[r²SCAN] tetragonal AgLaOS in P4bm: averaged Ag self-IFC = 50 N/m, averaged La self-IFC = 181 N/m, averaged O self-IFC = 141 N/m, averaged S self-IFC = 79 N/m
[r2SCAN+U] tetragonal MoU3K4O12 in I4/mmm: averaged K self-IFC = 40 N/m, averaged U self-IFC = 593 N/m, averaged Mo self-IFC = 244 N/m, averaged O self-IFC = 137 N/m
[r²SCAN] monoclinic CuBiSrS3 in P21/m: averaged Sr self-IFC = 65 N/m, averaged Bi self-IFC = 95 N/m, averaged Cu self-IFC = 42 N/m, averaged S self-IFC = 83 N/m
[r²SCAN] hexagonal Hg2Ca in P6/mmm: averaged Ca self-IFC = 44 N/m, averaged Hg self-IFC = 67 N/m